Calculated properties

MgCd2Hg2Se5 in #12 by r2SCAN meta-GGA -> formation energy -0.6 eV per atom